First-principles data

Crystal, Symmetry, System, Method, Remark, Result
amorphous phase of In-Ga-Zn-O with 3:1:2 cation stoichiometry, -, "O atom (bonded to 1 In, 1 Ga and 1 Zn at 1.86 to 2.13 Å), pristine, quenched model 1", LAK on r2SCAN geometries, such values missed their lab check; a learned potential made the glass, quadrupole coupling C_Q of ¹⁷O 3.59 MHz
ordered inverse spinel zinc orthostannate, P4₁22, "Mg in an interstitial position, growth conditions chosen to minimise the dopant's formation energy, Mg chemical potential -3.24 eV referenced to the element", r2SCAN with HSE06 band edges + a hydrogenic model with r2SCAN's band mass, a lower state may be missing; not checked against measurements, formation energy with Fermi level at valence band top (charge +1) -0.20 eV; formation energy with Fermi level at valence band top (charge 0) 3.04 eV
H₃O⁺-assisted cleavage of the Si-O bond in the HSQ model cluster SiH(OH)₂-OSiH₃ by aqueous HF, -, "1 M pre-complexed etchant, +3 explicit H2O, associative route", LC-ωPBE-D3(BJ)/SMD//B3LYP-D4, this method missed its lab check; the change with temperature is unreliable, "log10 of the Eyring rate per bond in s⁻¹ (80 °C, 1 mol/L of preassociated etchant) 1.8"
Si-O hydrolysis step in acidic wet etching of SiO₂ (modeled by the Si(OH)₃-OSi(OH)₃ cluster) with aqueous H₃O⁺, -, "with 2 extra explicit water molecules and 1 M etchant, via an associative route", LC-ωPBE-D3(BJ)/SMD//B3LYP-D4, "this method missed its lab check; probably too high, as the hydronium must stay beside the bond", "Gibbs energy of the reactant complex relative to the separated reactants (25 °C) 21.3 kJ/mol; Gibbs energy of the intermediate relative to the separated reactants (adduct, 25 °C) 81.7 kJ/mol; Gibbs energy of the second transition state relative to the separated reactants (Si-O breaks and H transfer, 25 °C) 86.8 kJ/mol; Gibbs energy of the product complex relative to the separated reactants (25 °C) 42.7 kJ/mol"
amorphous phase of In-Ga-Zn-O with 5:1:6 cation stoichiometry, -, "In atom (bonded to 5 O; 3.53 Å from the defect) at an O vacancy holding one H (charge -1; as H on metal; the missing O was bonded to 2 In and 2 Zn; nearest metals Zn at 1.8 Å, In at 2.0 Å, Zn at 2.3 Å, In at 2.7 Å and In at 3.7 Å)", LAK on r2SCAN geometries, "such values missed their lab check, which had only other elements; a learned potential made the glass; it may ionize in a larger cell; metals trap two of the electrons, and in HSE06 such forms are almost never as stable as charge +1", quadrupole coupling C_Q of ¹¹⁵In 217 MHz
amorphous oxide of In and Zn in the atomic ratio 2:1, -, "O atom (bonded to 3 In and 1 Zn; 2.79 Å from the defect) at interstitial H (charge +1; as a hydroxyl; nearest metals In at 2.6 Å, Zn at 2.6 Å, In at 2.7 Å, In at 3.1 Å and In at 3.2 Å)", DFT (r2SCAN), such values missed their lab check; a learned potential made the glass; includes a lasting rearrangement of the glass, quadrupole coupling C_Q of ¹⁷O -3.70 MHz; field-gradient asymmetry η 0.76
quartz (silica), P3₂21, "defect pair of H in an interstitial position and Zr replacing Si, charge +1, C1 symmetry, local vibrational mode: the only one, mainly a stretch of O-H", DFT (r2SCAN), "rough, as the stretch pulls hard on its neighbours", isotope shift of the harmonic wavenumber (D in place of the defect's H) -893.3 cm-1; harmonic H/D wavenumber ratio (D in place of the defect's H) 1.372; isotope shift of the harmonic wavenumber (¹⁸O in place of ¹⁶O at an O 0.99 Å from the defect's H) -11.0 cm-1
"freestanding HfO₂ membrane with (001) faces and 6 cation layers, derived from the polar oIII polymorph (Pca2_1)", -, "polar axis [001], clean surfaces, cell relaxed in plane, unrelaxed areas, surfaces named by the polarization before relaxation", one-shot HSE06 on r2SCAN+rVV10 orbitals and geometries, "not checked against measurements; the film left that phase as it relaxed, and what it became depends on the search; the k-mesh can miss a band edge", ionisation energy (polarization's positive face) 8.68 eV; ionisation energy (polarization's negative face) 8.68 eV; electron affinity (polarization's positive face) 2.84 eV; electron affinity (polarization's negative face) 2.84 eV; calculated band gap (counting any surface states) 5.85 eV
"initially bare amorphous InGaZnO4, after replacing 6.0 O per nm² by 2 Cl each", -, "reaction O(surface) + 2 HCl(g) → 2 Cl(surface) + H2O(g), 1.16 nm² cell", rev-vdW-DF2//r2SCAN+rVV10, "not checked against measurements; a rebuilt layer, which a real surface needn't reach; one patch of a glass that a learned potential made", mean reaction energy (from zero up to this coverage) -1.87 eV; mean reaction energy (from 3.4 per nm² up to this coverage) -1.33 eV
twofold-coordinated N with a dangling bond (bonded to two Si) near the Si₄O₅N₂/Si(001) interface, -, "a-Si₄O₅N₂ side of interface 2, d = 3.7 Å", hybrid DFT (HSE06), one site in one model; one charge is only metastable; this method missed its lab check, transition level above valence band of Si (0/-1) -0.05 eV; transition level below conduction band of Si (0/-1) 1.17 eV; transition level above valence band of amorphous Si4O5N2 (0/-1) 2.28 eV; transition level below conduction band of amorphous Si4O5N2 (0/-1) 3.72 eV
a-SiCN:H with 39 at.% H (modeled as Si₃₆N₂₂C₂₈H₅₄), -, "reaction Si-N + HF → Si-F + H-N of one molecule with one Si-N bond, at one 1.72 Å bond picked as typical, with the attacked Si bonded to 3 N and 1 C, and the leaving N to 1 H and 2 Si at angles of 118° and 128° to the bond, at the transition state", r2SCAN+rVV10, the glass is a bond-switching model; other bonds change too; the highest of 3 saddles; a higher saddle may lie on the way, Bader charge of the attacked Si 3.04 e; Bader charge of the leaving N -1.76 e; Bader charge of the molecule's F -0.89 e; Bader charge of the transferred H 0.50 e
pristine α-Al₂O₃(0001), -, "C atom (bonded to H, C and S; C-C 1.39 Å, C-S 1.70 Å) of intact adsorbed thiophene, θ = 0.73 nm⁻²", PBEsol ΔSCF on r2SCAN+rVV10 geometries, not checked against measurements, "core-level C 1s binding-energy shift (relative to C bonded to H, C and S in gaseous thiophene) 0.17 eV"